At the vdW-DF-cx level, La2Pd3AuSb4 (C222) shows a N(E) within ~0.4 eV of E$_F$ of 0.378 states/eV per atom.

According to r²SCAN, Pt substituting for Ir (site 2 of 2) in TiCrIr6 (P4/mmm) (1 in 24) has a N(E) within ~0.4 eV of E$_F$ of 0.732 states/eV per atom, a degree of spin polarisation around E$_F$ of 27.96 %, a total spin magnetic moment of the cell of 4.952 Bohr magnetons and a maximum spin magnetic moment on a single atom of 2.288 Bohr magnetons.

According to r²SCAN, ZrAuAl2 (P4/mmm) has a N(E) within ~0.4 eV of E$_F$ of 0.377 states/eV per atom.

At the HSE06 level, a neutral missing Rh atom in As1 Rh1 Ti1 (P31m) (supercell size: 27 atoms) shows a N(E) within ~0.4 eV of E$_F$ of 0.477 states/eV per atom.

At the OFR2 level, Ag1 Al3 Au4 Ca2 (C222) shows a N(E) within ~0.4 eV of E$_F$ of 0.411 states/eV per atom.

According to r²SCAN, Co9 Hf2 Zr1 (C2/m) has a N(E) within ~0.4 eV of E$_F$ of 1.010 states/eV per atom, a degree of spin polarisation around E$_F$ of -49.73 % and a maximum spin magnetic moment on a single atom of 1.634 Bohr magnetons.

At the GFN1-xTB (tight binding) level, a neutral S-on-Se antisite in a sheet of NbWS3Se (36-atom cell) shows a N(E) within ~0.4 eV of E$_F$ of 0.597 states/eV per atom.

According to HSE06, a neutral Y vacancy (next to 2 Ga, 6 Rh and 6 Y) in Y6Rh5Ga (C2/m) (24-atom cell) has a N(E) within ~0.4 eV of E$_F$ of 0.489 states/eV per atom.